DFT results

When a N dopant on an O site (site 5 of 5) in SrBiAsO5 in P-1 (1/30 substitution) is calculated with r²SCAN, the a is 5.894 angstrom, the unit-cell edge length b is 7.063 angstrom, the lattice parameter c is 7.109 angstrom, the average distance from the dopant atom to the nearest neighboring atom is 1.788 angstrom and the ΔV_atom/V_atom is 0.568 %.
We ran GGA-PBEsol on a film, in (100) orientation, of BaAg3In (ca. 8 Å thick) and found that its workfunction is 3.6 eV.
We ran r²SCAN on Sr5Sb4O15 in P-3m1 and found that its E_f is -2.4 eV/atom.
When a (110) slab of Ni4ZnAl3 in P4/mmm (6.1 Å thick film) is calculated with AM05, the workfunction is 4.5 eV.